Calculated properties

Formula, Case, Theory, Remark, Net s spin on the atom (in its PAW sphere) [electrons], Net p spin on the atom (in its PAW sphere) [electrons], Net d spin on the atom (in its PAW sphere) [electrons]
amorphous InGaZnO4 cooled from the melt at 270 K/ps, "In atom (neighbours O at 2.04, 2.06, 2.10, 2.11 and 2.31 Å; nearest metal Zn at 2.94 Å; 7.41 Å from the defect) at an O vacancy holding one H (charge 0; as H on metal; the missing O was bonded to 2 In and 2 Zn; nearest metals Zn at 1.7 Å, Zn at 1.8 Å, Ga at 2.7 Å, In at 2.7 Å and Ga at 3.3 Å)", LAK on r2SCAN geometries, a learned potential made the glass; it may ionize in a larger cell; this form is never the stable one in HSE06, 0.002, 0.001, 0.000